CsTlCl3 (No. 225); r2SCAN; volume per atom 34.9 Å³ per atom
K4TeI2 (No. 91); r2SCAN+rVV10; net magnetization 0.00 μ_B/atom
Zr2BI2 (No. 164); r2SCAN+rVV10; volume per atom 24.1 Å³ per atom
Li2H2SeS (Pma2); r2SCAN+rVV10; ρ 2.11 g/cm^3; E_hull (compound itself excluded from the hull) 1 meV per atom; cohesive energy 3.08 eV atom⁻¹
ThIr2P2 (No. 152); r2SCAN; ρ 12.15 g/cm^3; cohesive energy 6.40 eV atom⁻¹; total density of states (TDOS) at EF 0.419 per eV per atom
Hf6Ti7B16 (Imm2); r2SCAN; ρ 8.31 g/cm^3; E_hull (compound itself excluded from the hull) 18 meV per atom; cohesive energy 6.77 eV atom⁻¹; total density of states (TDOS) at EF 0.32 per eV per atom
HgAl2Te4 (No. 64); r2SCAN+rVV10; calculated energy gap 1.75 eV
MnS3 (No. 2); PBE; formation energy -0.34 eV atom⁻¹
MgAgAs-type LuAuSn, temperature: 1200; PET-MAD, by classical dynamics at 300 K; linear thermal expansion coefficient at 300 K from molecular dynamics with a universal interatomic potential 11.7 ×10⁻⁶ K⁻¹
Cs4Fe4O7F2 (No. 150); r2SCAN; volume per atom 21.3 Å³ per atom
BaMn2O3 (No. 71), double counting: following, kelvin: 600; PBEsol+DMFT at 600 K, paramagnetic; Eg (DMFT, paramagnetic) 2.6 eV; max. long-lived local moment mz (DMFT, PM phase) 4.8 μB; maximum instantaneous local moment along a single axis (DMFT) 4.83 μB
Fe2ZrBr10 (No. 12); r2SCAN+rVV10; formation energy -1.00 eV atom⁻¹
FeBe3 (P63/mmc); r2SCAN; volume per atom 8.6 Å³ per atom
Ba3Zn2Ga3Si (P-6m2); r2SCAN; formation energy -0.42 eV atom⁻¹
Nb2TeSeBr6 (No. 3); r2SCAN+D4; net magnetization 0.00 μ_B/atom
Sr3Fe2TiO9 (P4/mmm); r2SCAN (remark: the magnetic order is undecided); net magnetization 0.53 μ_B/atom